Calculated properties

When a C atom (in C4FeO4; bonded to O and Fe; one of 4 alike) of the adsorbed product of the step Fe(CO)5 → Fe(CO)4* + CO on β-Si3N4(0001) slab terminated by 6.0 NH2 and 6.0 NH per square nanometer of surface (θ = 0.67 nm⁻²) is calculated with r2SCAN on r2SCAN+rVV10 geometries (remark: the product may have lower forms; less sure, as electrons probably drifted into a level that the hole pulls down), the Bader charge of C (with the core hole, counting its charge) is 0.32 e and the adsorbate's gain of Bader electrons with the core hole (which overstates the charge transfer) is 0.18.